Calculated properties

PBEsol+D3 predicts that ordered NaBr0.75Cl0.25 (Pm-3m) has a volume of 24 Å³ per atom.
PET-OMAD-S (machine-learned potential) predicts that KScZr2O6 (Pmm2) (external pressure of 3 GPa) has a volume of 14 Å³ per atom.
GLLB-SC gives CO2 (Ima2) (+2% biaxial strain in the (010) plane) a theoretical band gap of 10.5 eV.
PBEsol gives Ti4CN3 (R-3m) ((0001) biaxial strain, ε = -3%) a density of states within about 0.2 eV of the Fermi level of 0.330 states/eV per atom, an energy relative to the unstrained cell of 34.24 meV/atom and a mean in-plane stress, positive in tension of -20.12 GPa.
PET-OMAD-S (machine-learned potential) predicts that Hf3Ge3N8 (R3) has an elastic constant C11 of 193.7 GPa, an elastic constant C12 of 105.8 GPa, an elastic constant C13 of 121.9 GPa, an elastic constant C33 of 277.4 GPa and an elastic constant C44 of 39.79 GPa.
LDA gives MgGa2P2 (R-3m) a formation energy of -0.4 eV per atom.
r2SCAN gives ordered Cd0.25Zn0.75S0.25Se0.75 (R3m) (-2% uniaxial deformation along [1-100]) a volume of 23 Å³ per atom.
PBEsol gives fluorite-type CoSi2 (Fm-3m) (+1% biaxial strain in the (001) plane, other dimensions held) a mean distance to the nearest neighbour of 2.322 Å, a shortest distance from Co to its first shell of neighbours of 2.322 Å and a longest distance from Co to its first shell of neighbours of 2.322 Å.
PET-OMat-S (machine-learned potential) predicts that NdTe (Fm-3m) (remark: without LO-TO splitting) has a highest zone-center phonon frequency of 144 cm⁻¹.
PBEsol predicts that ordered In0.5Al0.5O (R-3m) (in the unit cell of HgAlO2) has a density of states within about 0.2 eV of the Fermi level of 0.108 states/eV per atom.
PBE gives Co2CuAl5 (Pm) a density of states within about 0.2 eV of the Fermi level of 0.387 states/eV per atom.
PET-OMAD-S (machine-learned potential) gives Ni4SiGe3 (Pm) (-1% biaxial strain in the (001) plane) a volume of 13 Å³ per atom.
RPBE predicts that CaZn3O4 (Pmm2) has a formation energy of -1.7 eV per atom.
PBEsol gives NiPdGe (P4/nmm) a density of states within about 0.2 eV of the Fermi level of 0.171 states/eV per atom.
PET-MAD-S 1.6 (machine-learned potential) gives GeSn2N4 (P2_1/m) a volume of 15 Å³ per atom.
PET-OMat-S (machine-learned potential) predicts that PtCu3Al8 (C222) (remark: without LO-TO splitting) has a highest zone-center phonon frequency of 310 cm⁻¹.